Eu2PI [R-3m], (11-20) face, 6.4 Å thick film by HSE06 (remark: doubtful) -> conduction band minimum below the vacuum level 2.4 eV
ordered Hf0.5Ti0.5VO4, slab cut parallel to the (100) plane, roughly 10 angstroms thick, using the ordered phase's crystallographic axes, outermost oxygen atoms replaced by selenium by r2SCAN -> magnetization M 0.2 μB/atom
Ca6ZnAl [C2/m], neutral Ca vacancy (12-fold site), 32-atom cell, from the pure elements by PBEsol -> E_form 1.1 eV
MnAu12Ag3 [P4/mmm], silver-site copper (Cu_Ag) (site 1 of 2), 1 of 6 replaced by PBEsol -> density of states within about 0.4 eV of the Fermi energy 0.344 states/eV per atom, spin polarisation near the Fermi level -12.32 %, total spin magnetic moment of the cell 9.057 Bohr magnetons, largest single-site spin moment (m_max) 4.174 Bohr magnetons
Sr3BiO6 [R-3], Sn substituting for Bi (site 2 of 2), 1 in 4 by r2SCAN -> a-axis lattice constant 10.11 Å, length of lattice vector c 11.78 Å, doped-site bond distance d_avg, averaged over the 6 nearest neighbours 2.076 Å, relative change in volume per atom -0.594 %
CrPt7 [Fm-3m] by PBEsol -> density of states within about 0.4 eV of the Fermi energy 1.293 states/eV per atom, spin polarisation near the Fermi level 24.31 %, Hill-averaged shear modulus GH 82.38 GPa, E_Hill 224.3 GPa, elastic tensor component C11 353.4 GPa, elastic tensor component C12 227.1 GPa
RbInP [C2/m], (010) surface, 10.4 Å film by r2SCAN+rVV10+SOC -> surface energy σ 0.6 J m-2
tetragonal MnRh2Sb, (1 0 0) face, 6.1 Å thick film by r2SCAN -> surface energy σ 1.5 J m-2
Pb3CdSn2Se6 [P1], neutral vacant selenium site (Va_Se) (next to 2 Cd, 2 Pb and 2 Sn), supercell size: 24 atoms, reference: pure elements by r2SCAN -> E_form 2.2 eV
K2AsOF5 [I4mm] by PBEsol (remark: doubtful) -> hole effective mass mh* harmonically averaged over directions 3.661 m_e
ordered YSc1.5In1.5N4 [Cmm2], nitrogen-site carbon (C_N) (next to 1 In, 3 Sc and 2 Y), 1 of 16 replaced by r2SCAN -> a-axis lattice constant 6.647 Å, cell length b 9.313 Å, length of lattice vector c 6.617 Å, doped-site bond distance d_avg, averaged over the 6 nearest neighbours 2.356 Å, relative change in volume per atom 0.661 %
BaCaCuAl [R3m], neutral vacant copper site (Va_Cu), supercell size: 28 atoms, reference: pure elements by r2SCAN -> E_form 0.9 eV